InBiTe [Pnma], (010) surface, 4.4 Å film / DFT-PBEsol / work function Φ 4.93 eV
1T-VSe2 [P-3m1], Zr-for-vanadium substitution, 1 in 9 / r2SCAN+D3(BJ) (remark: not the ground state; doubtful) / substitutional energy -0.42 eV
tetragonal Cs2NiCl5 [I4mm], (100) slab, 10.8 Å film / DFT-HSE06 / average nearest-neighbor distance 2.560 Å / geometric slab thickness excluding atomic radii 10.33 Å / shortest interatomic distance 2.198 Å
monoclinic SnSi3C [Cm] / DFT-r2SCAN / formation energy 0.37 eV atom⁻¹
La4RuCu3 [Pmm2] / DFT-r2SCAN / lattice constant a 4.048 Å / b-axis lattice constant 4.655 Å / length of lattice vector c 10.48 Å / D_calc 7.124 g/cm3 / average nearest-neighbor distance 2.775 Å / mean nearest-neighbour (NN) distance of copper for a coordination number of 2 2.738 Å
tetragonal Ba3Mg2 [P4/mmm], (110) slab, 6.0 Å film / DFT-r2SCAN / N(E) within ~0.2 eV of EF 1.331 states/eV per atom
rhombohedral SrPtO3 [R-3], (11-20) slab, 11.1 Å film / SCAN+rVV10 (remark: doubtful: it includes the strain energy of another functional's geometry) / surface energy per unit area 1.25 J/m2
CdSiP2 chalcopyrite, neutral P-on-Si antisite, 40-atom cell / DFT-PBEsol (remark: doubtful) / total magnetization of the cell 0.260 μ_B / largest on-site spin moment 0.030 μ_B
ZrAgSi2 [P4/nmm] / DFT-r2SCAN / computed electronic band gap 0.00 eV
monoclinic CaLa3Ti4O12 [Pm] / DFT-r2SCAN / lattice constant a 5.521 Å / b-axis lattice constant 7.845 Å / length of lattice vector c 5.554 Å
orthorhombic Nb8Ge [Fmmm], (100) slab, 9.2 Å film / HISS / work function Φ 4.41 eV
rhombohedral GeSb2Te4 [R-3m], (10-11) slab, 11.0 Å film / PET-OMat-S (machine-learned potential) / surface energy per unit area 0.19 J/m2
orthorhombic ordered K0.5Na0.5C [Pnma], (010) slab, 10.9 Å film / DFT-PBEsol / conduction band minimum below the vacuum level 1.01 eV
TaPd2 [Immm], Sb substituting for Ta, 1 in 9 / DFT-r2SCAN / lattice constant a 2.946 Å / b-axis lattice constant 3.775 Å / length of lattice vector c 8.472 Å / mean distance between the dopant and its 12 nearest neighbours 2.843 Å / ΔV_atom/V_atom 1.093 %
monoclinic PtSnS4 [C2/m] / r2SCAN+D3(BJ) / average volume per atom 20.8 Å^3/atom
monoclinic ordered Mg0.6Cd0.2Zn0.2S0.6Se0.4 [Cm] / DFT-PBEsol / average volume per atom 23.6 Å^3/atom